Computed values

| crystal | space group | system | method | remark | electron effective mass m* [m0] |
|---|---|---|---|---|---|
| C8H2I4O4 | C2/m | at 4.5 GPa | rVV10 | - | 1.02 |
| Ag2SiO3 | P212121 | +1.6% uniaxial strain along [010], other dimensions held | r2SCAN | - | 0.50 |
| C4H7BrINTe2 | Cc | +2% uniaxial strain along [001] | r²SCAN+SOC | doubtful | 4.17 |
| CsCoS2 | R3m | - | r2SCAN | doubtful | 0.60 |
| PSeSN3Cl2 | P-1 | on the lattice of VSeSN3Cl2 | rev-vdW-DF2 | - | 1.55 |
| LaYO3 | R-3 | +1.5% biaxial strain in the (11-20) plane | PBEsol | - | 0.55 |
| tetragonal CaTiO3 | I4/mcm | -1.5% uniaxial strain along [110] | HSE06 | doubtful | 0.79 |
| SnMgO2 | P21/m | on the lattice of SnCdO2 | r2SCAN | - | 0.67 |
| In5AlP6 | Pm | +2.25% biaxial strain in the (010) plane | GLLB-SC | - | 0.10 |
| SrCu2S2 | I4/mmm | - | optB88-vdW | - | 0.33 |
| Ba4PbSeI2 | P2/m | - | TASK | - | 0.40 |
| Ba2HfOS3 | Immm | - | revTPSS | - | 0.59 |